When an O atom (bonded to 2 In and 1 Ga at 1.80 to 2.19 Å) in a-InGaZnO₄ cooled at a rate of 270 × 10¹² K/s (melt-quench model no. 5, without defects) is calculated with LAK on r2SCAN geometries (remark: such values missed their lab check; a learned potential made the glass), the oxygen-17 quadrupolar coupling C_Q is 3.79 MHz.